First-principles data

formula, case, functional, remark, log10 of the uptake rate on Cu(111) over that on SiOCH (150 °C), log10 of the uptake rate on Cu(111) over that on SiOCH (250 °C), log10 of the uptake rate on Cu(111) over that on SiOCH (350 °C)
"bare Cu(111) versus methylated amorphous SiO2 (a model of SiOCH), with 2.8 Si-CH3 and 1.4 OH per nm²", "initial uptake of bis(cyclopentadienyl)cobalt after the inhibitor aniline (100 Pa; a full layer wherever it stays), precursor partial pressure 10 Pa", transition-state theory on r²SCAN+rVV10 (no better than guessing on published processes), "this method missed its lab check on sticking probabilities; first steps on ideal surfaces, not a film's selectivity; one patch of a glass that a learned potential made; the slab may have a lower form; this approach missed its lab check on selectivity; uptake on Cu(111) is rough; uptake on SiOCH is rough", -23.4, -19.2, 4.8